Computed values

Task: estimate the PBEsol result for Ba2TiVO6 in P4/mmm, #123.
Answer: V/N 12.3 Å³/atom

Q: What does PET-OMat-S (machine-learned potential) give for MgZn3O4 in Pm (Pm order with 42% unlike pairs)?
A: The V/N is 12.4 Å³/atom.

Q: What does PET-OMat-S (machine-learned potential) give for In3GaSbAs3 in Pm, #6?
A: The V/N is 29.8 Å³/atom.

Task: estimate the MACE-MPA-0 (machine-learned potential) result for Ga3Al3N5As in Cm, #8.
Answer: V/N 12.8 Å³/atom

Task: estimate the PET-MAD-S 1.6 (machine-learned potential) result for Ti3NiSi4 in Pm, #6 ((001)-plane biaxial strain: +1%).
Answer: V/N 14.2 Å³/atom

Task: estimate the optB88-vdW result for PdTeSe in P3m1, #156.
Answer: V/N 23.4 Å³/atom

Q: What does GFN1-xTB (tight binding) give for SnSi3 in P3m1, #156 (-1.6% [11-20] uniaxial strain)?
A: The V/N is 23.9 Å³/atom.

Task: estimate the EAM (force field) result for PtPd4 in R-3m (-1% uniaxial strain along [0001]).
Answer: V/N 14.6 Å³/atom